DFT results

## AlInO3 (C2/m, #12)
DFT-r2SCAN results
density ρ: 5.35 g/cm^3
decomposition energy ΔE_d (compound minus competing phases): 37 meV atom⁻¹
atomisation energy per atom: 5.45 eV/atom

## Ba2GaGeP (P21/m)
DFT-r2SCAN results
atomic volume: 32.7 Å3/atom

## RhZr7Ge8O32 (I-4)
DFT-r2SCAN results
density ρ: 6.07 g/cm^3
atomisation energy per atom: 6.03 eV/atom

## Cu2HgSiTeS3 (Cm), interstitial O
the study of a defect (r2SCAN, against HSE06's band edges) results
mid-gap defect formation energy in the most favourable chemical-potential limit: 2.79 eV
ΔE_f of the interstitial (E_F at mid-gap, μ of the pure element): -1.60 eV